Computed values

* zinc palladium oxide (ZnPdO<sub>3</sub>) (C2/m): r2SCAN+rVV10 calculated bandgap energy 0.43 eV
* AlCs<sub>2</sub>OHF<sub>5</sub> (P2): r2SCAN+rVV10 cell volume per atom 16.6 Å^3/atom
* AuZnPS<sub>4</sub> (I-4): r2SCAN+rVV10 ρ 4.72 g/cc, atomisation energy per atom 3.40 eV per atom
* indium gallium oxide (InGaO<sub>3</sub>) (P6<sub>3</sub>/mmc), temperature: 300, grain: 20: Boltzmann equation in PET-MAD, on a structure that the potential relaxed and DFT didn't ratio of coherences' conductivity κ<sub>C</sub> to total lattice thermal conductivity at 300 K (Boltzmann equation, machine-learned force field) 1.34 %, fraction of the scattering of heat-carrying phonons arising from four-phonon (4ph) processes at 300 K in a Boltzmann transport calculation with a machine learning interatomic potential (MLIP) 4.1 %, MFP below which phonons contribute 50% of κ<sub>lat</sub> at 300 K (ML potential, BTE) 90.1 nm, a-axis lattice thermal conductivity at 300 K (BTE, machine-learned potential) 24.57 W m⁻¹ K⁻¹, BTE-calculated LTC along the b axis at 300 K using a machine-learning force field (MLFF) 24.57 W m⁻¹ K⁻¹, κ<sub>L</sub>,c(300 K) from MLIP + phonon BTE 18.06 W m⁻¹ K⁻¹
* zinc beryllium oxide (ZnBe<sub>2</sub>O<sub>3</sub>) (Imm2): DD-RSH-CAM with spin-orbit coupling calculated bandgap energy 7.01 eV
* intermetallic YTc<sub>2</sub> (Pnma): r2SCAN bulk modulus B 156 GPa
* Li2BeSiO4 (C2221): HSE06 calculated bandgap energy 7.69 eV
* Zn<sub>2</sub>CdTeI<sub>2</sub>Br<sub>2</sub> (I-4m2), gap: HSE06, wavelength: 193, period: 100, width: 30, height: 150: Meep, on r2SCAN with the gap of HSE06 wire-grid polarisation extinction ratio for 193 nm light 41.5 dB, pass-axis transmittance of the wire grid at 193 nm 27 %
* NaLiSn2Br3Cl3 (R3), (10-11) surface: r2SCAN+rVV10 specific surface energy 0.23 J m⁻²
* MgGeTeO<sub>6</sub> (P4<sub>2</sub>nm): r2SCAN ΔE<sub>f</sub> -1.79 eV per atom
* intermetallic SrPd<sub>2</sub>Al<sub>2</sub> (001) surface (I4/mmm): PBEsol specific surface energy 0.97 J m⁻²
* MnGeO<sub>4</sub> (Pmn2<sub>1</sub>): HSEsol calculated E<sub>g</sub> (direct) 2.94 eV, calculated E<sub>g</sub> (with SOC) 2.69 eV, ρ 5.90 g/cc, energy above the convex hull of competing phases 0 meV/atom
* Fe3Rh (I4/mmm), (213) surface: r2SCAN work function φ 4.35 eV
* strontium iridium arsenide (SrIr<sub>2</sub>As<sub>2</sub>) (P4/nmm), spin-orbit: if heavy: Eliashberg theory (on r2SCAN's linear response, with PBEsol's spin-orbit correction) clean-limit coherence length (r2SCAN, with any SOC correction) 1221 nm, r2SCAN λ⟨ω²⟩ with spin-orbit correction where applied 115 meV²
* thulium niobium oxide (TmNb<sub>3</sub>O<sub>6</sub>) (P6<sub>3</sub>22): r2SCAN ΔE<sub>f</sub> -3.02 eV per atom
* Nb<sub>3</sub>TiAg<sub>8</sub>Sr<sub>3</sub>O<sub>13</sub> (C2), wavelength: 633, thickness: 10: r2SCAN+rVV10 polarization-dependent reflectance difference (633 nm) 9 points
* Pd7Zn3 (P4/mmm): LDA cell volume per atom 13.6 Å^3/atom
* osmium beryllium silicide (OsBeSi) (Fdd2), (101) surface: r2SCAN (remark: may be polar) specific surface energy 2.78 J m⁻²
* Cu8ZnCoTa6O24 (R-3): r2SCAN+U (remark: without scattering by spins) κ<sub>ph</sub>,a (300 K, r2SCAN+U BTE) 2.11 W m⁻¹ K⁻¹, b-axis lattice thermal conductivity κ<sub>l</sub> at T = 300 K from Boltzmann transport theory at the r²SCAN+U level 2.11 W m⁻¹ K⁻¹, phonon thermal conductivity in the c direction at 300 K from the BTE with r2SCAN+U force constants 2.30 W m⁻¹ K⁻¹, largest eigenvalue of κ<sub>lat</sub> (r2SCAN+U, phonon BTE, T = 300 K) 2.30 W m⁻¹ K⁻¹, κ<sub>l</sub>,avg (300 K, isotopically pure, BTE, r²SCAN+U) 2.18 W m⁻¹ K⁻¹
* SrGe<sub>2</sub>O<sub>5</sub> (P-1): HSE06 calculated bandgap energy 4.34 eV
* K4Ga4Ge12Si7 (P-43n): r2SCAN ρ 4.17 g/cc, energy above the convex hull of competing phases 4 meV/atom, atomisation energy per atom 3.64 eV per atom
* RbXeF<sub>5</sub> (Pnma): r2SCAN+rVV10 ρ 4.43 g/cc, atomisation energy per atom 2.25 eV per atom
* intermetallic BaGaBi (P3m1): r2SCAN net spin moment 0.00 μB/atom
* CmScRh<sub>2</sub> (P4/mmm): phonons alone in PBEsol, with the spins held in order, at 300 K phonon-limited electrical resistivity at 300 K 13.85 uOhm cm, phonon-limited electron mean free path at 300 K 13.8 nm